Computed values

- hexagonal NbNiCu (space group P-6m2): DFT (r2SCAN) ε_2^inter(3 eV) 19, ε_2^inter(5 eV) 8.7
- La2Tc2O9 (space group P-1): DFT (r2SCAN) magnetization M 0.00 μB/atom
- tetragonal Hf2Ni2Cu2InAl (space group P-4m2): DFT (r2SCAN) formation energy -0.43 eV atom⁻¹
- hexagonal La5Sn3P (space group P6_3/mcm): DFT (r2SCAN) lightness in the CIE L*a*b* color space 74, a* value -3, CIE b* 5, CIE 1976 a,b chroma 5